| Formula | Symmetry | System | Method | Remark | Result |
|---|---|---|---|---|---|
| ordered Hf₀.₅Zr₀.₅O₂ | No. 7 | W-La pair (WHf–LaZr), polar orthorhombic phase, Hf and Zr in alternate (001) planes, charge 0, spin 1/2, about C1 symmetry, nucleus: Zr with 7 O at 2.03 to 2.26 Å, 3.46 Å from the atom with the most spin | PBEsol on HSE06 geometries | hardly checked against measurements for such a metal; the isotropic part is numerically unsure by about 3 MHz; the isotropic part lacks core polarization | isotropic hyperfine parameter a for zirconium-91 -8.40 MHz |
| aqueous-phase scission of the titanium–oxygen bond in Ti(OH)₃-OTi(OH)₃ (a molecular model for TiO₂) by the OH⁻ ion | - | 4 further explicit waters, etchant at 1 mol/L, hydrolysis | ωB97M-V/SMD//B3LYP-D4 | this method missed its lab check; includes the metal's uptake of water; the metal may hold too few waters; forms with a further bridge, which can be much lower, were left out | ΔG of the reactant complex vs. separated reactants (25 °C) -46.4 kJ/mol; Gibbs energy of activation Δ‡G from separated reactants (titanium–oxygen bond cleavage, T = 25 °C) -8.7 kJ/mol; Gibbs free energy of the product complex relative to the separated reactants at 25 °C -19.5 kJ/mol |
| amorphous In-Ga oxide (In:Ga = 1:2) | - | In atom (bonded to 5 O at 2.10 to 2.26 Å), defect-free, quenched sample 8 | HSE06 on r2SCAN geometries | such values missed their lab check, which had only other elements; a learned potential made the glass | QCC C_Q for In-115 161 MHz |
| ferroelectric orthorhombic (Pca2_1) Hf₀.₅Zr₀.₅O₂(001) sandwiched between short-circuited Si-terminated CoSi₂(001) electrodes | - | 8 cation planes thick, ordered alloy, fluorite-type CoSi2 strained to fit the film, abrupt single-domain model, polarization counted from cubic fluorite, with 1/2 O removed and 1/2 N added for each outermost cation at its top interface, polarized away from the top interface | PBEsol on r2SCAN+rVV10 geometries | not checked against measurements; the electrode is strained by up to 5.1%; includes any change in the interface's reconstruction | energy change from the stoichiometric interface (relative to O2 and N2 at 0 K, uncorrected) 2.97 eV per O replaced |